Simulation summary

According to B3LYP-D4/C-PCM, the second intermediate in the aqueous cleavage of the Si-O bond of Si(CH3)2(OH)-OSi(OH)3 (a cluster model of a low-k organosilicate) by water (3 further explicit waters, in pure water, associative path; at this point: adduct) has a distance between the central Si and the leaving O of 1.792 Å. At the B3LYP-D4/C-PCM level, the breaking of the Si-N bond by H<sub>2</sub>PO<sub>4</sub>⁻(aq) in SiN_x modeled as the cluster Si(NH<sub>2</sub>)<sub>3</sub>-NH<sub>2</sub> (plus 3 explicit H2O, etchant conc. 1 M, proceeding associatively) (remark: this method missed its lab check; ωB97M-V's Si-N barriers are far below those from measured etch rates) shows a Gibbs free energy rise ΔG (25 °C, between the two barrier-defining points of ωB97M-V) of 33.2 kJ mol⁻¹. According to DFT (r2SCAN), the H-Mg pair (H<sub>i</sub>–Mg<sub>Si</sub>) in quartz (silicon dioxide) (P3<sub>2</sub>21) (charge -1, C1 symmetry, atom: the defect's H, with 1 O as neighbours) has a single-atom spring constant k<sub>max</sub> along the stiffest direction with all other atoms clamped of 42.3 eV/Å², a second-largest eigenvalue of the single-atom Hessian (all other atoms frozen) of 3.62 eV/Å², an on-site IFC (softest axis, other atoms fixed) of 1.10 eV/Å² and a H − D isotopic difference in harmonic zero-point vibrational energy (ZPVE) of 86 meV. According to optB88-vdW//rev-vdW-DF2, the reaction Ti(CH3)2Cp2* + H* → Ti(CH3)Cp2* + CH4* on Si-terminated C54-TiSi2(111) (remark: the same calculation in rev-vdW-DF2 missed its lab check) has a transition-state energy relative to the separately adsorbed reactants of 1.04 eV. At the DFT (LDA) level, P42/nmc-phase ZrO<sub>2</sub> whose cation sites are 6.25% Gd and whose O sites are 1.56% vacant, the vacancies compensating the dopant (epitaxial constraint: polar phase (111), biaxial strain +3%, orientation of lowest energy for this phase, 1 SQS, Zr<sub>30</sub>Gd<sub>2</sub>O<sub>63</sub>) (remark: not checked against measurements; the tetragonal cell is distorted, and is tetragonal only on average; 4f levels left out) shows a calculated electronic band gap (counting any defect levels) of 3.90 eV. At the r2SCAN+rVV10 level, a C atom (in C3H9Si; bonded to 3 H and Si; one of 3 alike) of reacted SiMe3Cl (split into C3H9Si (on Si) and Cl (on Si)) on bare NiSi(010), in the setting Pnma, whose b is the shortest axis (coverage 0.89 per nm²) (remark: the thin slab distorts; the surface is metastable, as it has a lower form; other products may be lower) shows a bonded C–H distance of 1.09 Å, a bonded C–Si distance of 1.87 Å and a vertical position with respect to the top non-H surface atom prior to adsorption of 3.0 Å. According to HSE06 ΔSCF on r2SCAN geometries, an O atom (neighbours Ga at 1.81 Å (which has 4 O), Zn at 2.00 Å (5 O), In at 2.15 Å (6 O), In at 2.51 Å (6 O)) in amorphous mixed oxide of indium, gallium and zinc in the atomic proportions 2:2:1 (undefected host, quenched structure no. 8) (remark: not checked against measurements; a learned potential made the glass) has an O 1s binding energy relative to the average for oxygen in the defect-free film of -0.14 eV. According to B2GP-PLYP-D3(BJ)//ωB97X-D3(BJ), the gas-phase ion-pair formation e⁻ + Zr(vinyl)(OMe)3 → Zr(vinyl)(OMe)2⁺ + OCH3⁻ + e⁻ (remark: not checked against measurements) has a thermodynamic energy threshold E<sub>thr</sub> at 0 K of 9.20 eV. At the RPBE on rescaled r2SCAN geometries level, a freestanding 3.11-nm-thick (111)-oriented thin film of Ir (iridium) (Fm-3m) (14-atomic-layer slab, ordered O adsorption on the top side at a coverage of 7.8 × 10¹⁴ atoms/cm², conduction along [10-1] at 300 K) (remark: not checked against measurements) shows a ballistic conductance per unit width at E − E<sub>F</sub> = -0.2 eV of 56.9 G₀/nm, a ballistic conductance per unit width at E − E<sub>F</sub> = -0.1 eV of 56.8 G₀/nm, a ballistic conductance per unit width at E − E<sub>F</sub> = +0.1 eV of 56.2 G₀/nm and a ballistic conductance per unit width at E − E<sub>F</sub> = +0.2 eV of 55.4 G₀/nm. According to ωB97M-V/SMD//B3LYP-D4, the aqueous cleavage of the Si-N bond of Si(OH)F2-NHSiH3 (a cluster model of silicon nitride) by HF2⁻ (3 further explicit waters, etchant at 1 mol/L, associative path) (remark: this method missed its lab check; no saddle was found, so a constrained structure stands in for it) has a third-step (Si–N bond scission) transition-state electronic energy relative to the reactants at infinite separation of -59.1 kJ mol⁻¹. At the r2SCAN-D4//PBE0-D3(BJ) level, the gas-phase reaction Si(OMe)3(OEt) → SiH(OMe)3 + MeCHO (remark: not checked against measurements) shows an enthalpy of reaction at 298 K of 185.3 kJ mol⁻¹. According to r2SCAN with half a core hole, an O atom (neighbours Ga at 1.84 Å (which has 4 O), In at 2.09 Å (5 O), In at 2.16 Å (6 O)) in amorphous mixed oxide of indium, gallium and zinc in the atomic proportions 1:3:2 (pristine, quenched model 3, 1 eV broadening, energies calibrated against the measured ZnO peak) (remark: not checked against measurements; a learned potential made the glass) has an absolute height of the 1st of 3 peaks in the oxygen K-edge absorption spectrum of 0.72 Mb, an oxygen K-edge photoabsorption cross section at peak 2 of 3 of 0.80 Mb and an O K-edge absorption cross section at the 3rd of 3 peaks of 1.05 Mb. At the rev-vdW-DF2//r2SCAN+rVV10 level, the reaction HfCl4 → HfCl3* + Cl* (dissociative adsorption) on bare rutile TiO2(110) (surface cell area 1.15 nm²) (remark: r2SCAN+rVV10 missed its lab check on barriers; sensitive to the slab's thickness) shows a barrier height referenced to the adsorbed state of 0.26 eV, a TS energy vs. separated reactants of -1.54 eV, a reverse activation barrier E<sub>a</sub>(rev) of 0.02 eV and an effective energy barrier (largest climb from any state to any later state on the path) of 0.26 eV. According to DFT (r2SCAN), interstitial H (charge 0; as H on metal; nearest metals In at 2.3 Å, In at 2.5 Å, In at 2.6 Å, Ga at 2.7 Å and In at 2.8 Å) in low-density non-crystalline InGaZnO<sub>4</sub> (mass density 4.75 g/cm³) (remark: not checked against measurements; a learned potential made the glass; the structure isn't a minimum in HSE06; this form is never the stable one in HSE06) has a second-moment width √M<sub>2</sub> of the full In, Ga and H ESR hyperfine envelope of 35.9 mT, an overall ESR hyperfine broadening from In, Ga and H nuclei (standard deviation σ, single dominant nucleus excluded) of 27.9 mT and an unpaired-spin participation ratio relative to the cell size (about 170 atoms) of 0.026. According to r2SCAN+rVV10, the etch step (*Ge)(*GeH)(*Si)Si(OH) + HCl(g) → (*Ge)(*GeH)SiCl(OH) + *SiH (HCl breaking the Si-Si back bond) on Si0.5Ge0.5(100), with OH on each dimer's Si and H on its Ge, on alternate sides of the row (at the Si that starts bonded to O at 1.66, Si at 2.36, Ge at 2.40 and Ge at 2.47 Å, whose 2.36 Å bond breaks, 1.22 nm² cell) (remark: one random arrangement of the alloy) has a length of the newly formed Si–Cl bond in the product of 2.07 Å and a length of the newly formed Si–H bond in the product of 1.49 Å. According to r2SCAN-D4//ωB97X-D3(BJ), the gas-phase dissociation SeCl(OEt) → Se(OEt) + Cl (remark: not checked against measurements) has a bond dissociation energy at 0 K of 2.70 eV. According to r2SCAN+rVV10, AlMe2Cl on the (110) face of bare Cu (0.93 intact molecules per nm²) (remark: this method missed its lab check; counts from the monomer, though the vapour can be largely dimers) has an adsorption energy (negative if bound) of -2.03 eV. At the rev-vdW-DF2 level, the reaction Mo(N(CH3)2)2* + H* → Mo(N(CH3)2)* + HN(CH3)2* on Si-terminated Mo3Si(110) (remark: the saddle is only one stage's, and another may be higher; DFT didn't follow the whole path) shows a Mo-N bond length in the transition state (breaking bond) of 2.05 Å, a d<sub>TS</sub>(N-H), forming bond of 1.54 Å, a ν<sub>imag</sub> of the transition state (magnitude, slab frozen) of 1089 1/cm, a net Bader charge of the adsorbate at the transition state of 0.15 e and a ZPE correction to the forward barrier of -0.12 eV. At the LAK + Boltzmann transport level, Si-terminated fluorite CoSi2(111) with one adsorbed Si atom per cell (terminated with the top layer 0.77 Å above the next ((Co)) layer, surface cell area 147 Å²) (remark: the same calculation in r2SCAN missed its lab check on pure metals) shows a drift-momentum loss fraction 1 − p on electron scattering (specular = 0) of 0.456, a Δρ·d per surface, thick-film limit of 8.69 μΩ cm nm, a diffuse scattering cross-section per defect, σ<sub>diff</sub> of 23.3 Å² and a defect contribution to resistivity times film thickness, relative to the clean surface and normalized to 1 defect/nm² of 4.43 μΩ cm nm. According to r2SCAN+rVV10, the reaction Si-N + HF → Si-F + H-N of one molecule with one Si-N bond in Si<sub>3</sub>N<sub>4</sub> glass (single reaction site picked for a low TS: breaking bond 1.78 Å, first shell of attacked Si 4 N, first shell of leaving N 3 Si, angles to the bond at leaving atom 116° and 125°) (remark: barely checked against measurements; a learned potential made the glass; probably about 0.2 eV too low, to judge by coupled cluster on molecules; next to no barrier is left with zero-point energy; the attacked bond doesn't fully break) has a barrier height from the molecule's lowest-energy configuration adjacent to the bond of 0.08 eV. At the ωB97M-V//ωB97X-D3(BJ) level, gaseous InF3(NCMe) (name: (acetonitrile)trifluoroindium) (remark: not checked against measurements; probably too low, as the hole spreads too widely) shows a first vertical ionization energy of 12.54 eV. According to PBEsol + Boltzmann transport with a constant mean free path, SrNiGe (Pnma) (r2SCAN-relaxed structure, b < a < c) (remark: not checked against measurements) has an orbital contribution to the transverse MR ratio (3-axis avg., B·λ = 100 T·nm) of 0.91 %, an orbital contribution to the transverse MR ratio (3-axis avg., B·λ = 1000 T·nm) of 37 %, a longitudinal orbital magnetoresistance Δρ/ρ at Bℓ = 100 T nm, averaged over three axes of 0.51 % and a longitudinal orbital magnetoresistance Δρ/ρ at Bℓ = 1000 T nm, averaged over three axes of 19 %. According to r2SCAN+rVV10, the reaction Si-O + NH3 → Si-NH2 + H-O of one molecule with one Si-O bond in organosilicate glass (SiCOH) with two methyl groups to three Si (modelled as Si27C18O45H54) (at one 1.61 Å bond picked as typical, with the attacked Si bonded to 4 O, and the leaving O to 2 Si at an angle of 139° to the bond) (remark: the glass is a bond-switching model) has a zero-point contribution to the precursor-state energy (referenced to the gas-phase molecule and pristine glass) of 0.07 eV, a zero-point correction to E<sub>TS</sub>, with the free gas and the empty glass as reference of 0.01 eV and a zero-point energy correction to the reaction energy (relative to the free gas and the empty glass) of 0.08 eV. At the DFT (r2SCAN) level, an unsupported Ø 0.62 nm nanowire with [001] axial orientation, made of RhSi (rhodium silicide) (Pnma) (modeled as a periodic Rh<sub>7</sub>Si<sub>7</sub> cell of 14 atoms) shows a mean change in bond length after relaxation, relative to the as-cut structure of -3.4 % and a greatest width of the nanowire between atomic centres of 5.2 Å.